Simulation summary

Compound; Space group; Functional; ΔEf [eV/atom]
Cd2Fe3RhO8; R-3m; r²SCAN+U; -1.47